* diamond-cubic Ge (Fd-3m), interstitial Zn, at the measured lattice, charge +1, spin 1/2, about Td symmetry, nucleus: Ge with 4 Ge at 2.44 to 2.45 Å, 8.5 Å from the atom with the most spin, mean of 12 alike: DD-PBE0 on HSE06 geometries (remark: probably depends on the cell's size; the isotropic part lacks core polarization) isotropic component of the germanium-73 hyperfine tensor -2.09 MHz, b(⁷³Ge) (hyperfine tensor with A∥ = a + 2b) -0.09 MHz
* argutite (GeO2), Mo_Ge defect, charge 0, spin 1, about D2h symmetry, nucleus: Ge with 6 O at 1.86 to 1.91 Å, 3.47 Å from the atom with the most spin, mean of 4 alike: r2SCAN on HSE06 geometries (remark: the isotropic part lacks core polarization) isotropic component of the germanium-73 hyperfine tensor -8.62 MHz, b(⁷³Ge) (hyperfine tensor with A∥ = a + 2b) -0.26 MHz